Simulation summary

Ge1 Si3 Sn6 [R3m]; r2SCAN meta-GGA; min. optical phonon freq. at Γ (imag. as negative): 32.22 1/cm
HgF2 [Pnma], +3% uniaxial strain along [100], other dimensions held; PET-OMAD-S+D3(BJ) (machine-learned potential); min. optical phonon freq. at Γ (imag. as negative): 32.91 1/cm
Ga1 Mg2 Ru1 [Imm2]; DFT (PBEsol); min. optical phonon freq. at Γ (imag. as negative): 86.77 1/cm; λe-ph: 0.264; electron mean free path at room temperature: 9.697 nm
As1 Ca4 Cl1 S1 Se1 [I-4m2], -0.5% strain applied along the [100] axis; r2SCAN meta-GGA; min. optical phonon freq. at Γ (imag. as negative): 94.22 1/cm; mean electronic dielectric constant ε∞: 5.260; polarization-averaged long-wavelength refractive index: 2.294
Au2 Ga1 In1 S4 [I-4]; DFT (PBEsol); min. optical phonon freq. at Γ (imag. as negative): -25.47 1/cm
D022 HfAl3; DFT (PBEsol); min. optical phonon freq. at Γ (imag. as negative): 137.2 1/cm
In3AlPN3 [P3m1]; r2SCAN meta-GGA; min. optical phonon freq. at Γ (imag. as negative): 58.57 1/cm
Cr1 Ga1 O8 V2 [C2/m]; r2SCAN meta-GGA; min. optical phonon freq. at Γ (imag. as negative): 169.3 1/cm
Tl4As3Bi [P-43m]; GAM; min. optical phonon freq. at Γ (imag. as negative): 21.90 1/cm
Be1 Cd4 S5 [I-4m2]; PET-OMAD-S (machine-learned potential); min. optical phonon freq. at Γ (imag. as negative): 40.95 1/cm
Al1 As3 Ga3 N1 [Pm]; r2SCAN meta-GGA; min. optical phonon freq. at Γ (imag. as negative): 69.60 1/cm
Hg4 Se3 Te1 [R3m], ε_biax = +2.4% in the (11-20) plane, all other strains zero; DFT (PBEsol); min. optical phonon freq. at Γ (imag. as negative): 19.81 1/cm